Simulation summary

Calculations on Si-C bond breaking in the Si(OH)3-CH2SiH3 model cluster for SiC or SiCO (etchant: HF, solvent: water) (no further explicit waters, etchant at 1 mol/L, an alternative to the lowest path found, direct path with no adduct) with r²SCAN-D4/SMD//B3LYP-D4 (remark: this method missed its lab check) yield a Gibbs energy barrier at 25 °C (largest rise from the reactants or any minimum reached first) of 144.1 kJ/mol.
With ωB97M-V/C-PCM//B3LYP-D4, we obtain for Si–Si scission by aqueous HF/H3O⁺ in Si(SiH3)2(OH)-SiH3 (Si cluster model) (3 extra explicit H2O, preassociated etchant at 1 mol/L, alternative to the lowest path found, direct route, no adduct) (remark: this method missed its lab check; a structure keeps a stray imaginary mode) a Gibbs energy barrier at 25 °C (largest rise from the reactants or any minimum reached first) of 149.8 kJ/mol.
Calculations on H3O⁺-assisted hydrolysis of TaO(OH)2–OTaO(OH)2 (a cluster mimicking Ta2O5) at the Ta–O bond in water (extra explicit H2O: 2, etchant: 1 mol/L, reaction type: hydrolysis) with ωB97M-V/C-PCM//B3LYP-D4 (remark: this method missed its lab check; the metal has fewer neighbors than in many solids, so may react far more easily than its film; the metal may hold too few waters; ωB97M-V's barriers on metals are below measured ones; forms with a further bridge, which can be much lower, were left out) yield a Gibbs energy barrier at 25 °C (largest rise from the reactants or any minimum reached first) of 91.7 kJ/mol and a log10 of the Eyring rate per bond in s⁻¹ (25 °C, 1 mol/L of etchant) of -3.3.
With ωB97M-V/SMD//B3LYP-D4, we obtain for the aqueous cleavage of the Si-H bond of Si(OSiH3)(SiH3)(OH)-H (a cluster model of silicon with oxygen) by HF2⁻ (extra explicit waters: 3, etchant: 1 M, mechanism: associative) (remark: this method missed its lab check) a Gibbs energy barrier at 25 °C (largest rise from the reactants or any minimum reached first) of 42.9 kJ/mol, a log10 of the Eyring rate per bond in s⁻¹ (25 °C, 1 mol/L of etchant) of 5.3 and a log10 of the second-order Eyring rate constant per bond in L mol⁻¹ s⁻¹ (25 °C, dilute limit) of 5.3.
With r²SCAN-D4/SMD//B3LYP-D4, we obtain for the aqueous cleavage of the Si-O bond of Si(OSiH3)2F-OSiH3 (a cluster model of SiO2) by OH⁻ with N(CH3)4⁺ (3 further explicit waters, etchant at 1 mol/L, its parts already together, associative path) (remark: this method missed its lab check) a Gibbs energy barrier at 25 °C (largest rise from the reactants or any minimum reached first) of 40.5 kJ/mol and a log10 of the Eyring rate per bond in s⁻¹ (25 °C, 1 mol/L of preassociated etchant) of 5.7.
With ωB97M-V/C-PCM//B3LYP-D4, we obtain for OH⁻ attack on a Ga(OH)2(H2O)-AsH2 cluster representing GaAs with Ga–As bond rupture in aqueous medium (1 further explicit water, etchant at 1 mol/L, an alternative to the lowest path found, hydrolysis) (remark: this method missed its lab check; the metal has fewer neighbors than in many solids, so may react far more easily than its film; the metal may hold too few waters; with so few waters the separated reactants lie too high, so the etchant seems too reactive; ωB97M-V's barriers on metals are below measured ones) a Gibbs energy barrier at 25 °C (largest rise from the reactants or any minimum reached first) of 155.4 kJ/mol.
Calculations on Zr-O bond breaking by H2O2(aq), without O-O scission, in ZrO2 modeled as a Zr(OH)3-OZr(OH)3 cluster (3 additional explicit waters, etchant concentration 1 mol L⁻¹, via initial coordination of the entering ligand to the metal, not the lowest route located) with LC-ωPBE-D3(BJ)/SMD//B3LYP-D4 (remark: this method missed its lab check; the metal has fewer neighbors than in many solids, so may react far more easily than its film; the metal may hold too few waters; ωB97M-V's barriers on metals are below measured ones; forms with a further bridge, which can be much lower, were left out) yield a Gibbs energy barrier at 25 °C (largest rise from the reactants or any minimum reached first) of 69.6 kJ/mol.
With ωB97M-V/C-PCM//B3LYP-D4, we obtain for the cleavage by aqueous HF of the Sn–N bond in a Sn(OH)3-NHSn(OH)3 cluster modeling the oxidized surface of tin nitride (3 extra explicit H2O, [etchant] = 1 M, incoming ligand coordinates to the metal first) (remark: this method missed its lab check; the metal has fewer neighbors than in many solids, so may react far more easily than its film; the metal may hold too few waters; ωB97M-V's barriers on metals are below measured ones; forms with a further bridge, which can be much lower, were left out) a Gibbs energy barrier at 25 °C (largest rise from the reactants or any minimum reached first) of 53.7 kJ/mol and a log10 of the Eyring rate per bond in s⁻¹ (25 °C, 1 mol/L of etchant) of 3.4.
Calculations on the aqueous cleavage of the Sn-O bond of Sn(CH3)(OH)2-OSn(OH)2CH3 (a cluster model of a tin-oxo resist) by oxalic acid (3 further explicit waters, etchant at 1 mol/L, an alternative to the lowest path found, a path on which the metal first binds the new group) with ωB97M-V/SMD//B3LYP-D4 (remark: this method missed its lab check; rough, as a constrained structure stands in for a saddle; the metal has fewer neighbors than in many solids, so may react far more easily than its film; the metal may hold too few waters; ωB97M-V's barriers on metals are below measured ones; forms with a further bridge, which can be much lower, were left out) yield a Gibbs energy barrier at 25 °C (largest rise from the reactants or any minimum reached first) of 32.2 kJ/mol.
With DLPNO-CCSD(T)/CBS//B3LYP-D4 plus ωB97M-V/SMD solvation, we obtain for water-induced Si–O bond scission in aqueous Si(OSiH3)F2-OSiH3 (a molecular model of SiO2) (pure water, 3 explicit water molecules added, via the associative pathway) (remark: this method missed its lab check) a Gibbs energy barrier at 25 °C (largest rise from the reactants or any minimum reached first) of 56.7 kJ/mol and a log10 of the Eyring rate per bond in s⁻¹ (25 °C, in pure water) of 2.9.
With r²SCAN-D4/SMD//B3LYP-D4, we obtain for the aqueous cleavage of the Ge-Ge bond of GeH3-GeH3 (a cluster model of germanium) by water (neat H₂O, 3 added explicit H₂O, direct route other than the lowest-lying one located, no intermediate adduct) (remark: this method missed its lab check; ωB97M-V's barriers for Ge and SiGe are far above those from measured etch rates) a Gibbs energy barrier at 25 °C (largest rise from the reactants or any minimum reached first) of 157.1 kJ/mol.
With LC-ωPBE-D3(BJ)/SMD//B3LYP-D4, we obtain for the aqueous cleavage of the Si-Si bond of Si(BH3⁻)(SiH3)(OH)-SiH3 (a cluster model of silicon with boron) by water (3 further explicit waters, in pure water, direct path with no adduct) (remark: this method missed its lab check) a Gibbs energy barrier at 25 °C (largest rise from the reactants or any minimum reached first) of 126.5 kJ/mol and a log10 of the Eyring rate per bond in s⁻¹ (25 °C, in pure water) of -9.4.
Calculations on the aqueous cleavage of the Si-O bond of Si(OH)3-OSi(OH)3 (a cluster model of SiO2) by water (helped by H2SO4) (3 further explicit waters, etchant at 1 mol/L, its parts already together, associative path) with LC-ωPBE-D3(BJ)/SMD//B3LYP-D4 (remark: this method missed its lab check) yield a Gibbs energy barrier at 25 °C (largest rise from the reactants or any minimum reached first) of 74.4 kJ/mol and a log10 of the Eyring rate per bond in s⁻¹ (25 °C, 1 mol/L of preassociated etchant) of -0.2.
Calculations on the aqueous cleavage of the Si-Cl bond of Si(OSiH3)3-Cl (a cluster model of SiO2 with leftover Cl) by water (helped by HF) (1 M etchant, 3 more waters treated explicitly, direct channel with no intermediate adduct, distinct from the lowest-lying path found) with ωB97M-V/SMD//B3LYP-D4 (remark: this method missed its lab check) yield a Gibbs energy barrier at 25 °C (largest rise from the reactants or any minimum reached first) of 59.7 kJ/mol.
Calculations on the aqueous cleavage of the Si-O bond of SiF-O at a corner of the cage Si4O6, whose other corners bear H (a cluster model of SiO2) by acid hydrolysis with H3O⁺ (associative alternative to the lowest reaction path identified, at 1 M etchant with 3 more explicit waters) with r²SCAN-D4/SMD//B3LYP-D4 (remark: this method missed its lab check; probably too high, as the hydronium must stay beside the bond) yield a Gibbs energy barrier at 25 °C (largest rise from the reactants or any minimum reached first) of 55.5 kJ/mol.
Calculations on Si–O bond cleavage in Si(OSiH3)(OH)2-OSiH3 (a cluster model of SiO2) by aqueous F⁻ in the presence of NH4⁺ (associative mechanism, 3 additional explicit waters, preformed etchant complex at 1 mol/L) with r²SCAN-D4/SMD//B3LYP-D4 (remark: this method missed its lab check) yield a Gibbs energy barrier at 25 °C (largest rise from the reactants or any minimum reached first) of 57.6 kJ/mol and a log10 of the Eyring rate per bond in s⁻¹ (25 °C, 1 mol/L of preassociated etchant) of 2.7.
With PBE0-D3(BJ)/SMD//B3LYP-D4, we obtain for aqueous-phase Si–N bond breaking by HF in silicon nitride modeled by the Si(NHSiH3)(NH2)2-NHSiH3 cluster (associative alternative to the lowest reaction path identified, at 1 M etchant with 3 more explicit waters) (remark: this method missed its lab check; ωB97M-V's Si-N barriers are far below those from measured etch rates) a Gibbs energy barrier at 25 °C (largest rise from the reactants or any minimum reached first) of 59.7 kJ/mol.
With ωB97M-V/SMD//B3LYP-D4, we obtain for the aqueous cleavage of the Si-N bond of Si(NH2)2F-NHSiH3 (a cluster model of silicon nitride) by NH2O⁻ (3 further explicit waters, etchant at 1 mol/L, associative path) (remark: this method missed its lab check; probably overstates the barrier, as another protonated group would leave first; ωB97M-V's Si-N barriers are far below those from measured etch rates) a Gibbs energy barrier at 25 °C (largest rise from the reactants or any minimum reached first, even off the path) of 58.5 kJ/mol and a log10 of the Eyring rate per bond in s⁻¹ (25 °C, 1 mol/L of etchant) of 2.5.
Calculations on the aqueous cleavage of the Si-Si bond of Si(OSiH3)(SiH3)(OH)-SiH3 (a cluster model of silicon with oxygen) by HF (extra explicit waters: 3, etchant: 1 M, mechanism: associative) with PBE0-D3(BJ)/SMD//B3LYP-D4 (remark: this method missed its lab check) yield a Gibbs energy barrier at 25 °C (largest rise from the reactants or any minimum reached first) of 77.1 kJ/mol and a log10 of the Eyring rate per bond in s⁻¹ (25 °C, 1 mol/L of etchant) of -0.7.
Calculations on Si-Si bond cleavage in Si(OH)3-SiH3 (a cluster model of silicon) by HF2⁻ in aqueous solution (extra explicit waters: 6, etchant: 1 M, mechanism: associative) with PBE0-D3(BJ)/SMD//B3LYP-D4 (remark: this method missed its lab check) yield a Gibbs energy barrier at 25 °C (largest rise from the reactants or any minimum reached first) of 61.7 kJ/mol and a log10 of the Eyring rate per bond in s⁻¹ (25 °C, 1 mol/L of etchant) of 2.0.
Calculations on the HF-aided attack of water that breaks the Ge–Ge bond of the Ge cluster model GeH2(GeH3)-GeH3 in the aqueous phase (3 additional explicit water molecules, 1 M etchant, direct pathway without adduct formation) with ωB97M-V/C-PCM//B3LYP-D4 (remark: this method missed its lab check; ωB97M-V's barriers for Ge and SiGe are far above those from measured etch rates) yield a Gibbs energy barrier at 25 °C (largest rise from the reactants or any minimum reached first) of 182.4 kJ/mol and a log10 of the Eyring rate per bond in s⁻¹ (25 °C, 1 mol/L of etchant) of -19.2.
With r²SCAN-D4/SMD//B3LYP-D4, we obtain for OH⁻ attack on an In(OH)2(H2O)-PH2 cluster representing InP with In–P bond rupture in aqueous medium (extra explicit H2O: 3, etchant: 1 mol/L, reaction type: hydrolysis) (remark: this method missed its lab check; the metal has fewer neighbors than in many solids, so may react far more easily than its film; the metal may hold too few waters; ωB97M-V's barriers on metals are below measured ones) a Gibbs energy barrier at 25 °C (largest rise from the reactants or any minimum reached first) of 113.4 kJ/mol and a log10 of the Eyring rate per bond in s⁻¹ (25 °C, 1 mol/L of etchant) of -7.1.
Calculations on the aqueous oxidation of the Ge-Si bond of Ge(SiH3)2F-SiH3 (a cluster model of SiGe) by peracetic acid (3 further explicit waters, etchant at 1 mol/L, multistep oxidation) with ωB97M-V/C-PCM//B3LYP-D4 (remark: this method missed its lab check; ωB97M-V's barriers for Ge and SiGe are far above those from measured etch rates) yield a Gibbs energy barrier at 25 °C (largest rise from the reactants or any minimum reached first) of 92.6 kJ/mol and a log10 of the Eyring rate per bond in s⁻¹ (25 °C, 1 mol/L of etchant) of -3.4.
With ωB97M-V/SMD//B3LYP-D4, we obtain for the Ge-O bond-breaking step for Ge (cluster model Ge(GeH3)3-OH) reacting with H3PO4 in water (1 M etchant, 3 more waters treated explicitly, direct channel with no intermediate adduct, distinct from the lowest-lying path found) (remark: this method missed its lab check; rough, as a constrained structure stands in for a saddle) a Gibbs energy barrier at 25 °C (largest rise from the reactants or any minimum reached first) of 60.3 kJ/mol.
With ωB97M-V/SMD//B3LYP-D4, we obtain for the aqueous cleavage of the Si-Si bond of Si(OSiH3)(SiH3)2-SiH3 (a cluster model of silicon under its native oxide) by F⁻ (extra explicit waters: 3, etchant: 1 M, mechanism: associative) (remark: this method missed its lab check) a Gibbs energy barrier at 25 °C (largest rise from the reactants or any minimum reached first) of 87.9 kJ/mol, a log10 of the Eyring rate per bond in s⁻¹ (25 °C, 1 mol/L of etchant) of -2.6 and a log10 of the second-order Eyring rate constant per bond in L mol⁻¹ s⁻¹ (25 °C, dilute limit) of -2.6.
Calculations on the splitting of the SiF2-Si bond by HF2⁻ at a (100)-type edge atom of a water-solvated ten-atom silicon cage with dangling bonds saturated by hydrogen (extra explicit waters: 3, etchant: 1 M, mechanism: associative) with ωB97M-V/C-PCM//B3LYP-D4 (remark: this method missed its lab check; rough, as its top isn't a saddle) yield a Gibbs energy barrier at 25 °C (largest rise from the reactants or any minimum reached first) of 42.0 kJ/mol and a log10 of the Eyring rate per bond in s⁻¹ (25 °C, 1 mol/L of etchant) of 5.4.
Calculations on GeH(SiH3)(OH)-H + H2O (aqueous Ge-H cleavage, SiGe cluster model) (in neat water with 3 additional explicit waters, direct route without adduct formation) with ωB97M-V/SMD//B3LYP-D4 (remark: this method missed its lab check; ωB97M-V's barriers for Ge and SiGe are far above those from measured etch rates) yield a Gibbs energy barrier at 25 °C (largest rise from the reactants or any minimum reached first) of 161.7 kJ/mol and a log10 of the Eyring rate per bond in s⁻¹ (25 °C, in pure water) of -15.5.
Calculations on Ge-Ge bond cleavage by F⁻ in the germanium cluster model GeH(GeH3)2-GeH3 in water (3 additional explicit water molecules, 1 M etchant, direct pathway without adduct formation) with ωB97M-V/SMD//B3LYP-D4 (remark: this method missed its lab check; ωB97M-V's barriers for Ge and SiGe are far above those from measured etch rates) yield a Gibbs energy barrier at 25 °C (largest rise from the reactants or any minimum reached first) of 159.7 kJ/mol, a log10 of the Eyring rate per bond in s⁻¹ (25 °C, 1 mol/L of etchant) of -15.2 and a log10 of the second-order Eyring rate constant per bond in L mol⁻¹ s⁻¹ (25 °C, dilute limit) of -15.2.
Calculations on Ge–Si bond cleavage in GeF3-SiH3 (a cluster model of SiGe) by HF in aqueous solution (extra explicit waters: 3, etchant: 1 M, mechanism: associative) with DLPNO-CCSD(T)/CBS//B3LYP-D4 plus ωB97M-V/SMD solvation (remark: this method missed its lab check; ωB97M-V's barriers for Ge and SiGe are far above those from measured etch rates) yield a Gibbs energy barrier at 25 °C (largest rise from the reactants or any minimum reached first) of 210.8 kJ/mol and a log10 of the Eyring rate per bond in s⁻¹ (25 °C, 1 mol/L of etchant) of -24.1.
Calculations on the reaction in which water, assisted by HF, cleaves the Ge–F bond of [GeF4-F]⁻ in aqueous solution (associative alternative to the lowest reaction path identified, at 1 M etchant with 3 more explicit waters) with PBE0-D3(BJ)/SMD//B3LYP-D4 (remark: this method missed its lab check) yield a Gibbs energy barrier at 25 °C (largest rise from the reactants or any minimum reached first) of 71.1 kJ/mol.
With ωB97M-V/SMD//B3LYP-D4, we obtain for the aqueous cleavage of the Ti-O bond of Ti(OH)3-OTi(OH)3 (a cluster model of TiO2) by HF (3 further explicit waters, etchant at 1 mol/L, a path on which the metal first binds the new group) (remark: this method missed its lab check; the metal has fewer neighbors than in many solids, so may react far more easily than its film; the metal may hold too few waters; ωB97M-V's barriers on metals are below measured ones; forms with a further bridge, which can be much lower, were left out) a Gibbs energy barrier at 25 °C (largest rise from the reactants or any minimum reached first) of 48.1 kJ/mol and a log10 of the Eyring rate per bond in s⁻¹ (25 °C, 1 mol/L of etchant) of 4.4.
With ωB97M-V/SMD//B3LYP-D4, we obtain for the aqueous cleavage of the Si-F bond of Si(OSiH3)2(OH)-F (a cluster model of fluorinated SiO2) by OH⁻ (3 further explicit waters, etchant at 1 mol/L, associative path) (remark: this method missed its lab check) a Gibbs energy barrier at 25 °C (largest rise from the reactants or any minimum reached first) of 61.2 kJ/mol, a log10 of the Eyring rate per bond in s⁻¹ (25 °C, 1 mol/L of etchant) of 2.1 and a log10 of the second-order Eyring rate constant per bond in L mol⁻¹ s⁻¹ (25 °C, dilute limit) of 7.1.